Simulation summary

optB88-vdW//rev-vdW-DF2 predicts that the reaction B2* → 2 B* on Ru/Si-terminated CsCl-type RuSi(110) (remark: not checked against measurements) has a reaction energy (each species adsorbed separately) of 0.35 eV.
HISS predicts that N on O's site in amorphous In-Ga-Zn oxide (In:Ga:Zn = 2:2:1) (Fermi level at the conduction band minimum, against ½N2 and ½O2) (remark: a learned potential made the glass; not checked against measurements, and a related check on crystals missed) has a standard deviation over sites of the formation energy (charge +1) of 0.47 eV and a standard deviation over sites of the formation energy (charge -1) of 0.33 eV.
r2SCAN-D4//ωB97X-D3(BJ) gives the gas-phase reaction CH3CH2SH + Si(NH2)4 → NH3 + Si(NH2)3(SCH2CH3) (second reactant: a molecular model of an amino group; surface modeled: silicon nitride) (remark: not checked against measurements) a reaction enthalpy at 298 K of 5.7 kJ/mol.
HSE06 on r2SCAN geometries gives an O atom (bonded to 1 In and 2 Ga; 2.86 Å from the defect) at an O vacancy holding two H (charge +2; as one H on metal and a hydroxyl; the missing O was bonded to 1 In and 2 Ga; nearest metals Ga at 1.6 Å, Ga at 2.0 Å, In at 2.6 Å, Ga at 3.2 Å and Ga at 3.3 Å) in amorphous In-Ga-Zn oxide (In:Ga:Zn = 1:4:1) (remark: such values missed their lab check; a learned potential made the glass) a quadrupole coupling C_Q of ¹⁷O of 6.09 MHz.
PBEsol ΔSCF on r2SCAN+rVV10 geometries predicts that a surface Ni atom (bonded to 6 Al and 4 Ni, and to O of the adsorbate; 0.2 Å below the adsorbate-free surface's top heavy atom) beside reacted Cr(CO)6 (split into C5CrO5 (on Al and Ni) and CO (on Ni)) on bare, unpassivated (110) NiAl (at a coverage of 1.08/nm²) (remark: its lab check passed, but had no case like this; other products may be lower) has a core-level Ni 2p3/2 binding energy (from the Fermi level, calibrated to one measured line) of 852.35 eV and a core-level Ni 2p3/2 binding-energy shift (relative to the substrate's own line) of -0.52 eV.
transition-state theory on rev-vdW-DF2//r2SCAN+rVV10 gives tetraisopropoxohafnium adsorbed on (0001) surface of wurtzite CoO bearing 5.7 bridging OH groups per square nanometre, representing cobalt native oxide (surface cell area 1.40 nm²) (remark: not checked against measurements; includes a rearrangement of the surface; this method nearly closes the oxide's gap) a Arrhenius activation energy of molecular desorption (250 °C) of 2.33 eV, a log10 of the rate constant of molecular desorption in s⁻¹ (150 °C) of -5.5, a log10 of the rate constant of molecular desorption in s⁻¹ (250 °C) of -0.2, a log10 of the rate constant of molecular desorption in s⁻¹ (350 °C) of 3.4 and a log10 of the rate constant of molecular desorption in s⁻¹ (450 °C) of 6.0.
RPBE-D3//r2SCAN+rVV10 gives hexafluorobutadiene adsorbed on a free sheet of graphene (molecular adsorption, coverage 0.77 nm⁻²) (remark: not checked against measurements) an adsorption energy (negative if bound) of -0.29 eV.
HSE06 on r2SCAN geometries gives an In atom (bonded to 6 O; 3.97 Å from the defect) at an O vacancy (charge +2; the missing O was bonded to 2 Ga and 1 Zn; nearest metals Ga at 2.1 Å, Zn at 2.4 Å, Zn at 3.1 Å, Ga at 3.2 Å and Zn at 3.5 Å) in amorphous indium gallium zinc oxide with an atomic ratio of In:Ga:Zn = 1:1:2 (remark: such values missed their lab check, which had only other elements; a learned potential made the glass) a quadrupole coupling C_Q of ¹¹⁵In of -329 MHz.
r2SCAN+rVV10 predicts that the reaction Si-OH + HCl → Si-Cl + H2O of one molecule with one Si-OH bond in amorphous SiO2 with one OH group per six Si atoms (Si36O75H6 model) (attack at Si with 4 O nearest neighbors, breaking a typical 1.62 Å bond to O, which has 1 H and 1 Si as neighbors and a bond angle of 115°) (remark: not checked against measurements; the glass is a bond-switching model) has an energy of the molecule beside the bond before it reacts (relative to the free gas and the empty glass) of -0.14 eV.
r2SCAN+rVV10 predicts that the reaction [C4H9S]* + Ru(tmm)(CO)3 → [C4H9S]Ru(tmm)(CO)2* + CO (Ru(tmm)(CO)3 = tricarbonyl(trimethylenemethane)ruthenium) at a full inhibitor layer of butanethiol (bound by BuSH + OH* → C4H9S* + H2O; 3.0 per nm²), less one molecule per cell, on hydroxylated monoclinic ZrO2(-111), with 4.5 bridging OH per nm² (1.33 nm² cell) (remark: not checked against measurements; an unconfirmed saddle) has a transition-state energy (relative to the separated reactants) of 0.63 eV and an activation barrier (from the adsorbed state) of 1.59 eV.
r2SCAN ΔSCF on HSE06 geometries gives a Hf atom (bonded to 1 H at 1.98 Å and 7 O at 2.06 to 2.26 Å; bonded to the added H; 4.0 Å into the orthorhombic Hf0.5Zr0.5O2 from the interface) at interstitial H (charge -1; 4.1 Å into the orthorhombic Hf0.5Zr0.5O2 from the interface) in a stack of o-phase Hf0.5Zr0.5O2(100) on an amorphous SiO2 layer (remark: atoms' shifts narrowly missed their lab check; one small model of the interface; the alloy is an ordered stand-in; the frozen core made Hf's shifts 21% too large in test molecules) a core-level Hf 4f binding-energy shift (relative to the same atom without the defect) of -0.37 eV.
optB88-vdW//rev-vdW-DF2 gives the reaction cyclo[CH2CH2CH2CHCH2CH2CHCH]* → cod* + H* on Rh(211) (cod: 1,5-cyclooctadiene) (remark: the same calculation in rev-vdW-DF2 missed its lab check) an activation barrier from the adsorbed reactant of 0.26 eV.
CCSD(T)//PBE0-D3(BJ) gives the gas-phase reaction HfCl(OMe)3 → Hf(OMe)3 + Cl (remark: not checked against measurements) a bond dissociation enthalpy at 298 K of 517.2 kJ/mol.
GGA-PBEsol predicts that wurtzite GaN alloyed with Sc at 50% of the cation sites ((0001) growth plane, -3% biaxial strain, disorder represented by a single quasi-random Ga24Sc24N48 supercell) (remark: the same calculation in HSE06 missed its lab check) has a calculated band gap (counting any defect levels) of 2.94 eV.
HSE predicts that oxygen-vacancy–hydrogen complex near the interface of an amorphous SiO2 film on amorphous InGaZnO4 (depth in a-InGaZnO4 = 6.4 Å, relative to interface 1) (remark: one site in one model; a nearby site is lower; a lower state of another sort isn't counted; a lower structure may be missing; the passivant doesn't stay bonded at the defect; includes a wider rearrangement of the stack; an unsure charge correction; not checked against measurements) has a binding energy (positive if bound) relative to a free H atom (Fermi level at the VBM of amorphous InGaZnO4) of 6.33 eV, a binding energy (positive if bound) relative to a free H atom (Fermi level at mid-gap of amorphous InGaZnO4) of 5.01 eV and a binding energy (positive if bound) relative to a free H atom (Fermi level at the CBM of amorphous InGaZnO4) of 3.70 eV.
HSE predicts that an O vacancy with added H and F near the a-HfO2/a-In2O3 interface (depth in a-In2O3 = 0.6 Å, relative to interface 1) (remark: one site in one model; shallow levels aren't counted; its depth differs with its charge) has a stable charge across the gap of amorphous In2O3 of 2 e.
PBE0-D3(BJ) gives the gas-phase reaction Zr(N(CH3)2)3Cp → Zr(N(CH3)2)2Cp + N(CH3)2 (remark: not checked against measurements) a reaction enthalpy at 298 K of 331.9 kJ/mol and a reaction entropy at 298 K and 1 bar of 197 J/(mol K).
HSE gives a substitutional fluorine impurity (F_O) in amorphous In-Ga-Zn-O of composition In:Ga:Zn = 5:1:6 (Fermi level at Ec, reference states 1/2 F2 and 1/2 O2, first shell of the O site before defect formation: Zn 1.99 Å, In 2.05 Å, Zn 2.12 Å, In 2.31 Å) (remark: a learned potential made the glass; not checked against measurements; one site in one model) a formation energy (charge +1) of -1.42 eV.
PBEsol ΔSCF on r2SCAN+rVV10 geometries predicts that a Si atom (in C3H9Si; bonded to 3 C, and to O of the surface) of the adsorbed product of the step O-H* + SiMe3(NMe2) → O-SiMe3* + HNMe2 on Si0.5Ge0.5(100) surface with OH bound to the Si atom and H to the Ge atom of each dimer, on alternating sides of the row (at a coverage of 0.82/nm²) (remark: its lab check passed, but had no case like this; one random arrangement of the alloy; the product may have lower forms) has a core-level Si 2p3/2 binding energy (from the vacuum level of the adsorbate-free surface, calibrated to one measured line) of 105.45 eV and a core-level Si 2p3/2 binding-energy shift (relative to the substrate's own line) of 1.69 eV.
scalar-relativistic PBE0 predicts that an isolated pair of neutral Hf and Pt atoms (lowest electronic state found, relative to the separate atoms) (remark: not checked against measurements; lacks spin-orbit coupling, which matters here) has an interaction energy (1.8 Å apart) of -0.216 eV and an interaction energy (2 Å apart) of -4.093 eV.
HSE06 on r2SCAN+rVV10 geometries gives P42/nmc tetragonal ZrO2, Gd on 6.25% of cation sites, compensating O vacancies on 1.56% of O sites (εxx = εyy = +2% referred to the polar phase's (001) plane, this phase's own lowest-energy orientation, one SQS realization, Zr30Gd2O63) (remark: the same calculation in r2SCAN+rVV10 missed its lab check; the tetragonal cell is distorted, and is tetragonal only on average) an energy relative to the polar Pca21 film of -9.0 meV per formula unit.
B2GP-PLYP-D3(BJ)//ωB97X-D3(BJ) gives the gas-phase dissociative electron attachment e⁻ + PtMe3(OH) → PtMe3⁻ + OH (remark: not checked against measurements) a thermochemical threshold energy at 0 K of 1.20 eV.
transition-state theory on rev-vdW-DF2//r2SCAN+rVV10 predicts that the reaction O-H* + Ru(EtCp)2 → O-Ru(EtCp)* + EtCpH (Ru(EtCp)2 = bis(ethylcyclopentadienyl)ruthenium) at a full inhibitor layer of aniline (bound by aniline + OH* → C6H6N* + H2O; 3.9 per nm²), less one molecule per cell, on a-Ta2O5 slab with 4.7 surface OH per nm² (supercell area 1.27 nm², p_gas = 10 Pa) (remark: not checked against measurements; crowded by its periodic images; from a constrained structure, not a true saddle; one patch of a glass that a learned potential made; the product can fall back, so it assumes a further step that takes 1 s; the slab has a lower form; with estimated vibrations) has a log10 of the net rate per site in s⁻¹, ignoring competing reactions (150 °C) of -20.3, a log10 of the net rate per site in s⁻¹, ignoring competing reactions (250 °C) of -15.7 and a log10 of the net rate per site in s⁻¹, ignoring competing reactions (350 °C) of -12.5.
B3LYP-D4/C-PCM predicts that the Ga(OH)2(H2O)-NHGa(OH)2(H2O) + 2 HF reaction (aqueous, Ga-N cleavage, GaN cluster model) (3 additional explicit water molecules, 1 M preassociated etchant, incoming ligand binds to the metal first) (remark: this method missed its lab check; rough, as its top isn't a saddle; the metal has fewer neighbors than in many solids, so may react far more easily than its film; the metal may hold too few waters; ωB97M-V's barriers on metals are below measured ones; forms with a further bridge, which can be much lower, were left out) has a Gibbs energy rise at 25 °C (between the two points that set ωB97M-V's barrier) of 61.7 kJ/mol.